DFT results

Cd3Se2Te (space group P63mc)
functional: DFT-PBEsol
energy measured from that of the P3m1 ordering with an unlike-pair fraction of 33%: 0.000 meV per atom